Computed values

crystal & case & theory & remark & log10 of the backward rate constant in s⁻¹, including ZPE correction, at 125 °C & log10 of the backward rate constant in s⁻¹, including ZPE correction, at 400 °C \\
\hline
a Si dangling bond (backed by two N and one O) near the interface of Si4O5N2 on Si(001) & 4.1 Å into the amorphous Si4O5N2 from interface 1, total charge 0, reaction: Si-H + HF → Si-F + H2 & HSE06 + transition-state theory with a kT/h prefactor & one path at one site in one model; an end point may not be fully relaxed; more than one step, with one saddle converged; the path dips below its end; the products have a lower arrangement; not checked against measurements & -11.3 & -1.2 \\